Simulation summary

Calculations on a surface Hf atom (bonded to 6 O, and to S of the adsorbate; 1.1 Å below the adsorbate-free surface's top heavy atom) beside intact adsorbed H2S on hydroxylated monoclinic HfO2(001) surface (7.6 bridging OH/nm²) (coverage 0.95 per nm²) with r²SCAN on r²SCAN+rVV10 geometries yield a Bader charge on Hf in the ground state of 2.61 e and a Hf Bader charge (core-hole state, incl. hole charge) of 2.73 e.